Crystal  System  Functional  Remark  Electronic adsorption energy ΔE_ads, exothermic negative [eV]
GaCl3 adsorbed on the α-quartz SiO2 (0001) surface (9.7 geminal silanols nm⁻²)  molecularly adsorbed at 0.70 per nm²  HSE06-D3//r2SCAN+rVV10  the same calculation in r2SCAN+rVV10 missed its lab check; counts from the monomer, though the vapour can be largely dimers  -1.26